Calculated properties

reaction WCp2* → W(cyclo[CCHCHCHCH])(Cp)* + H* on W(110)
functional: rev-vdW-DF2
transition-state C–H bond length for the bond being broken: 1.53 Å
absolute value of the transition-state imaginary frequency, frozen slab: 1025 cm^-1
q_Bader(ads) at the TS: -1.53 e
zero-point energy correction to the forward activation energy: -0.16 eV

CH3C(CH2)NCCH3* → CH3C(CH)NCCH3* + H* on the Si-terminated CoSi2(111) surface
functional: rev-vdW-DF2
transition-state C–H bond length for the bond being broken: 1.67 Å
absolute value of the transition-state imaginary frequency, frozen slab: 619 cm^-1
q_Bader(ads) at the TS: -1.94 e
zero-point energy correction to the forward activation energy: -0.15 eV